Crystal; Space group; System; Method; Remark; Defect formation energy [eV]
cubic LaScAgGa; F-43m; neutral Ag vacancy defect (Vac_Ag), 32-atom cell, μ_i = μ_i(pure element); hybrid DFT (HSE06); doubtful: it includes the strain energy of another functional's geometry; 0.7
Nb8Al; Fmmm; neutral Nb-on-Al antisite, 36-atom cell, Al-rich; hybrid DFT (HSE06); doubtful: it includes the strain energy of another functional's geometry; 0.6
tetragonal YbCoIn5; P4/mmm; neutral In-on-Yb antisite defect (In_Yb), 28-atom cell, μ_i = μ_i(pure element); DFT (LDA); doubtful: it includes the strain energy of another functional's geometry; 2.9
trigonal ordered Sc0.375In0.375Al0.25N; P3m1; neutral Al self-interstitial (Al_i), 32-atom cell, μ_i = μ_i(pure element); r2SCAN+rVV10; -; 4.3
orthorhombic Ti3VSi2Ge2; Pmmm; neutral vanadium-on-Ti antisite defect (site 2 of 3), 32-atom cell, μ_i = μ_i(pure element); DFT (PBEsol); -; 0.6
Sc4AsSb2Bi; P2/m; neutral Sb vacancy (site 2 of 2), 32-atom cell, from the pure elements; DFT (LDA); doubtful: it includes the strain energy of another functional's geometry; 3.4
orthorhombic ordered AgTe0.5S0.5; Cmc2_1; neutral Ag vacancy defect (Vac_Ag) (next to 2 S), 32-atom cell, μ_i = μ_i(pure element); PET-OMAD-S (machine-learned potential); -; 0.2
GeSi4C4Sn; Cm; neutral C-on-Si antisite (4-fold site), 30-atom cell, from the pure elements; DFT (PBEsol); -; 3.8
triclinic NiCu7Zn4; P-1; neutral Zn vacancy defect (Vac_Zn) (site 2 of 2), 24-atom cell, μ_i = μ_i(pure element); DFT (PBEsol); -; 1.4
Sc2HfB6; P6/mmm; neutral Hf-on-Sc antisite, 27-atom cell, from the pure elements; hybrid DFT (HSE06); doubtful: it includes the strain energy of another functional's geometry; -0.6
triclinic La2IrAgZn; P-1; neutral Ag-on-Ir antisite defect (Ag_Ir), 30-atom cell, μ_i = μ_i(pure element); MACE-MPA-0 (machine-learned potential); -; 1.2
orthorhombic Sr5Pd2Ag; Fmmm; neutral N interstitial (N_i), 32-atom cell, μ_i = μ_i(pure element); r2SCAN+D3(BJ)-ATM; -; -1.0
monoclinic ordered InP0.125As0.75Sb0.125; Cm; neutral As vacancy defect (Vac_As) (site 2 of 6), 32-atom cell, μ_i = μ_i(pure element); PET-MAD-S 1.6 (machine-learned potential); -; 2.6
Sr2AgGa3Ge4; P-4m2; neutral Ga interstitial, 30-atom cell, from the pure elements; PET-OMat-S (machine-learned potential); -; 1.3
Li4ZnN2; R-3m; neutral N vacancy, 28-atom cell, from the pure elements; MS1; doubtful: it includes the strain energy of another functional's geometry; 2.1
tetragonal Ba3LaTi4O12; P4/mmm; neutral Ba vacancy defect (Vac_Ba) (site 2 of 3), 40-atom cell, μ_i = μ_i(pure element); DFT (PBEsol); -; 4.3